First-principles data

- CaTa2O6 in Pm-3: r²SCAN (remark: no self-trapped carrier was found) electron self-trapping energy 0.00 eV
- monoclinic K2AuI in P21/m, neutral iodine vacancy, at the I-rich extreme: r2SCAN+rVV10 formation enthalpy 3.4 eV
- tetragonal Mg3Hg2Se5 in I-4m2: a fit to the RPA's screening (on r2SCAN's bands) inverse screening length μ 1.14 Å⁻¹
- tetragonal LiCuIn4 in I4/mcm: r²SCAN magnetic moment 0.0 μB per atom
- monoclinic Zr5N2 in C2/c, (311)-oriented surface: r²SCAN work function Φ 3.3 eV
- rhombohedral HgZn4S5 in R3m: r2SCAN+rVV10 magnetic moment 0.0 μB per atom
- LiGe2Te3 in Pnma: r2SCAN+rVV10 V/N 27 Å³/atom
- Sc17TiMo3O36 in P1: r²SCAN modulus of elasticity in shear 81 GPa, elastic modulus 213 GPa
- hexagonal DyEr3 in P63/mmc, (0001)-oriented surface: r²SCAN adsorption energy of intact H2 (r²SCAN) -0.10 eV
- MnCuZn6 in P4/mmm: r²SCAN formation energy from the elements -0.1 eV atom⁻¹
- monoclinic Sr2NbMoO6 in C2/m, (111)-oriented surface: r2SCAN+rVV10 specific surface energy 1.7 J/m^2
- sigma-Nb2Pt, (111)-oriented surface: r²SCAN specific surface energy 2.6 J/m^2
- tetragonal Nb3Te2 in I4/mmm, (001)-oriented surface: r2SCAN+rVV10 specific surface energy 0.2 J/m^2
- tetragonal La4Bi2O in I4/mmm, (001)-oriented surface: r²SCAN (remark: on (001), next to La) energy barrier for NH3 dissociation from the molecularly adsorbed state (r²SCAN) 1.50 eV, NH3 dissociation barrier starting from the gas-phase molecule at the r2SCAN level 0.65 eV, transition-state energy E_TS for dissociative adsorption of NH3 (r²SCAN) 0.651 eV
- trigonal Cs2PdC2 in P-3m1: r²SCAN calculated bandgap energy 1.9 eV
- cubic Y6In2N in Fm-3m, (100)-oriented surface: r²SCAN specific surface energy 1.0 J/m^2